At the PBEsol level, FeCoAl (I4mm) shows an enthalpy of formation of -0.29 eV per atom.